| Compound | Symmetry | Functional | Remark | Top optical phonon [cm⁻¹] |
|---|---|---|---|---|
| ScZn3GaSe6 | R3m, rhombohedral | rVV10 | without LO-TO splitting | 276 |